Calculated properties

According to HSE06+D3, BiCl₅ (space group P6₃/mmc) (remark: doubtful) has a direction-averaged hole mass m_h (harmonic mean) of 4.577 mₑ.

At the r2SCAN level, Pb₃HgTe₄ (space group P4/mmm) shows a V/N of 33.4 Å³ per atom.